Calculated properties

Task: estimate the SCAN result for Ti₂RuZn (P4/mmm) (+2% uniaxial strain along [001]).
Answer: calculated energy gap 0.00 eV

Q: What does HSEsol give for CaInVF₆ (P312)?
A: The calculated energy gap is 3.21 eV.

Q: What does r2SCAN+rVV10 give for Ti3MoGa2 (P4/mmm)?
A: The calculated energy gap is 0.00 eV.

Q: What does HSE06 give for Y₃CuSnS₇ (P6₃)?
A: The calculated energy gap is 2.60 eV.

Task: estimate the r2SCAN+SOC result for ZrVRu₂ (P4/mmm).
Answer: calculated energy gap 0.00 eV

Q: What does HSE06 give for MgYPdSi₂ (F222)?
A: The calculated energy gap is 0.00 eV.

Q: What does optB88-vdW give for Y₂Ga₃Al₃ (Pmmm)?
A: The calculated energy gap is 0.00 eV.

Q: What does HSE06 give for W₂ZnO₄ (Fd3̄m) (-0.75% biaxial strain in the (111) plane)?
A: The calculated energy gap is 0.00 eV.